{"compound": "Ca8As5S", "space_group": "I-4", "system": "neutral As vacancy (site 1 of 2), 28-atom cell", "method": "SOGGA", "density of electronic states g(E) within roughly 0.4 eV on either side of the Fermi level [states/eV per atom]": 0.102}
{"compound": "B1 CaO", "method": "DFT (LDA)", "compression modulus [GPa]": 130, "measured": "bulk modulus 111 GPa (300 K)"}
{"compound": "ScInZnSe3", "space_group": "P21/m, #11", "method": "DFT-PBEsol", "V/N [Å3/atom]": 24}
{"compound": "KIO3", "space_group": "R3c", "system": "Cd substituting for K, 1 in 6", "method": "DFT (LDA)", "remark": "doubtful: it includes the strain energy of another functional's geometry", "energy of substitution [eV]": 2.8}
{"compound": "La4InTe3(1 0 0) surface", "space_group": "I4/mmm, #139", "system": "film 6.4 angstroms in thickness", "method": "r2SCAN+SOC", "remark": "doubtful: it includes the strain energy of another functional's geometry", "E_surf [J m-2]": 0.5}
{"compound": "LiMnZrS4", "space_group": "Imma", "method": "DFT-PBEsol", "maximum site-projected spin moment [μB]": 3.406}
{"compound": "AgAu3Hg4S4", "space_group": "P-1", "method": "DFT-PBEsol", "average electron effective mass [m₀]": 0.21}
{"compound": "Ca2AgO6I", "space_group": "R3, #146", "system": "neutral Ca vacancy (site 2 of 2), 30 atoms per supercell, pure elements as reference", "method": "PET-OMat-S (machine-learned potential)", "E_form [eV]": 8.3}
{"compound": "Ta3TiVC5", "space_group": "R3m, #160", "system": "neutral C vacancy (site 4 of 5), 40-atom simulation cell", "method": "DFT-HSE06", "remark": "doubtful: the cells may differ in a second way, such as a distortion that only some of them made, so their differences needn't come from the stated change", "density of electronic states g(E) within roughly 0.4 eV on either side of the Fermi level [states/eV per atom]": 0.269}
{"compound": "A15 Nb3Sn", "space_group": "Pm-3n, #223", "system": "Bi at the Nb position, 1-in-24 replacement", "method": "DFT-PBEsol", "energy of substitution [eV]": 1.1}
{"compound": "TiTaMoAl(1 1 0) surface", "space_group": "P4mm, #99", "system": "film 6.9 angstroms in thickness", "method": "r2SCAN+SOC", "remark": "doubtful: it includes the strain energy of another functional's geometry", "E_surf [J m-2]": 2.4}
{"compound": "ScZrGa4", "space_group": "Imm2, #44", "method": "PET-OMAD-S (machine-learned potential)", "V/N [Å3/atom]": 17}
{"compound": "Ba2SrTi3O9", "space_group": "Cm, #8", "system": "Ca at the Ba position, 1-in-4 replacement", "method": "DFT-PBEsol", "a-axis lattice constant [Å]": 5.601, "unit cell dimension b [Å]": 16.74, "c-axis length [Å]": 3.910, "avg. dopant–NN distance (12 neighbors) [Å]": 2.782, "volume change per atom [%]": -1.435}
{"compound": "La2MnAuN", "space_group": "P4/mmm, #123", "method": "SevenNet-0 (machine-learned potential)", "stiffness matrix element C44 [GPa]": 21.05, "polycrystalline Poisson's ratio ν (Hill average)": 0.346}
{"compound": "Ti2PtPdIn2", "space_group": "P-6m2, #187", "system": "Zn at the In position (next to 3 Pd, 2 Pt and 6 Ti), 1-in-12 replacement", "method": "DFT-r2SCAN", "a-axis lattice constant [Å]": 4.622, "c-axis length [Å]": 5.538, "avg. dopant–NN distance (11 neighbors) [Å]": 2.792, "volume change per atom [%]": -1.104}
{"compound": "MgLaSn", "space_group": "I4/mmm, #139", "system": "neutral Sn vacancy, 30-atom simulation cell", "method": "DFT-HSE06", "density of electronic states g(E) within roughly 0.4 eV on either side of the Fermi level [states/eV per atom]": 0.447}